r²SCAN ΔSCF on r²SCAN+rVV10 geometries run on hydroxylated wurtzite ZnO(0001), with 5.6 bridging OH per nm², Zn atom (bonded to 2 C, and to O and 2 Zn of the surface) of intact adsorbed ZnEt2, coverage 0.92 per nm² (remark: its lab check passed, but had no case like this; the slab has an unscreened polarization field; at best metastable, as a reacted form is lower; a bond of the surface opens) finished: final-state (screening) part of the Zn 2p3/2 shift (relative to the substrate's own line) = -0.48 eV